NaSbF6 (R-3) | DFT-r2SCAN | magnetization M: 0.0 μB per atom
NaLaNi₂O₆ (P3m1) | DFT-r2SCAN | volume per atom: 12 A^3/atom
CaYReH₆ (F-43m) | DFT-HSE06 | calculated direct gap E_g^dir: 3.06 eV
NaLiPt2Zn4 (P4/mmm) | DFT-r2SCAN | volume per atom: 15 A^3/atom
SBr2 (I-42d) | r²SCAN+rVV10 | heat of formation: 0.1 eV/atom
Fe₃CrO₆ (C2) | r²SCAN linear response | magnon stiffness (linear response): 574 meV Å²
YPd₂Ge (Pnma) | DFT-PBE | density ρ: 8.37 g/cc | signed distance to the hull of all other phases (positive above): -29 meV/atom | cohesive energy (E_coh): 4.75 eV/atom | electronic density of states at the Fermi level N(E_F): 0.38 per eV per atom
Li₃Ag₃F₁₃ (P-1) | DFT-r2SCAN | volume per atom: 13 A^3/atom